Compound, Case, Functional, Remark, Result
Cl segregated to the coincidence interface between Mo(110) and body-centered cubic Ta(110), "one impurity atom per 0.63 nm², near-coincidence match of 9:8 surface cells, in-plane rotation 19.5°, misfit accommodated by straining the tantalum 1.1% and 1.1%", DFT (r2SCAN), "not checked against measurements; an idealized interface, with no sites tried inside the Ta; an atom of the conductor has entered the other material", "solute free-surface segregation energy, Mo fracture surface vs bulk Mo substitutional site (negative if favourable) -7.37 eV"
Nb segregated to the coincidence interface between Mo(110) and Ru(0001), "one impurity atom per 1.05 nm², near-coincidence match of 15:16 surface cells, in-plane rotation 24.7°, misfit accommodated by straining the ruthenium 3% and 0.9%", DFT (r2SCAN), "not checked against measurements; an idealized interface, with no sites tried inside the Ru", "solute free-surface segregation energy, Mo fracture surface vs bulk Mo substitutional site (negative if favourable) -0.19 eV"
Ni at the Σ19 (116)[11̄0] STGB in bcc Mo, one segregated atom for every 0.61 nm² of boundary, DFT (r2SCAN), not checked against measurements, "free-surface segregation energy, ΔE_seg^FS, relative to substitutional solute in bulk Mo, for the lowest-energy site on either fracture surface (negative = segregation favored) -1.74 eV"
"Zr at the Mo/SiO₂ coincidence phase boundary, (110) plane of Mo against the O-terminated (0001) plane of α-quartz SiO₂", "A = 1.19 nm² per solute, coincidence lattice of 17:6 surface meshes, azimuthal rotation 4.7°, SiO₂ strained by -0.9% and -4.3%", DFT (r2SCAN), "not checked against measurements; an idealized interface, with no sites tried inside the SiO2; the partner has distorted; the conductor would break within itself first; the fracture surfaces are metastable; the bare oxygen-rich face may have a lower form", "solute free-surface segregation energy, Mo fracture surface vs bulk Mo substitutional site (negative if favourable) -1.21 eV"
Ti at the Mo(110)/TiN(111) coincidence interface with N-terminated TiN, "A = 0.98 nm² per solute, coincidence lattice of 14:13 surface meshes, azimuthal rotation 0.8°, TiN strained by 0.2% and -2.7%", DFT (r2SCAN), "not checked against measurements; an idealized interface, with no sites tried inside the TiN; the fracture surfaces are metastable", "solute free-surface segregation energy, Mo fracture surface vs bulk Mo substitutional site (negative if favourable) -0.21 eV"
Si segregated to the coincidence interface between Mo(110) and Ti(0001), "one impurity atom per 1.05 nm², near-coincidence match of 15:14 surface cells, in-plane rotation 0.4°, misfit accommodated by straining the titanium 1.4% and -0.6%", DFT (r2SCAN), "not checked against measurements; an idealized interface, with no sites tried inside the Ti; the partner has distorted; the host has moments that may be an artifact", "ΔE_seg at the Ti fracture surface, referenced to the substitutional solute in bulk Mo (< 0 favors segregation) 0.14 eV"
Ti at the coincidence interface of Mo(110) with Ta-terminated WC-type TaN(0001), "one solute atom per 1.05 nm², matched at 15:14 surface cells, rotated by 0.4°, TaN strained by 1.4% and -0.7%", DFT (r2SCAN), "not checked against measurements; an idealized interface, with no sites tried inside the TaN; the host has moments that may be an artifact", "free-surface segregation energy, solute on the TaN fracture surface, referenced to a substitutional site in bulk molybdenum (negative if bound) 0.50 eV"
Cl at the coincidence boundary between Mo (110) and hexagonal wurtzite AlN (0001̄) terminated by N, "A = 0.84 nm² per solute, coincidence lattice of 6:5 surface meshes, azimuthal rotation 19.5°, AlN strained by 1.4% and -0.6%", DFT (r2SCAN), "not checked against measurements; an idealized interface, with no sites tried inside the AlN; includes a transfer of charge that parted faces wouldn't have", "free-surface segregation energy, solute on the AlN fracture surface, referenced to a substitutional site in bulk molybdenum (negative if bound) -4.53 eV"
P at the Mo(110)/Si-terminated 3C-SiC(111) coincidence interface, "A = 0.84 nm² per solute, coincidence lattice of 6:5 surface meshes, azimuthal rotation 19.5°, SiC strained by 2.3% and 0.2%", DFT (r2SCAN), "not checked against measurements; an idealized interface, with no sites tried inside the SiC", "solute free-surface segregation energy, Mo fracture surface vs bulk Mo substitutional site (negative if favourable) -2.61 eV"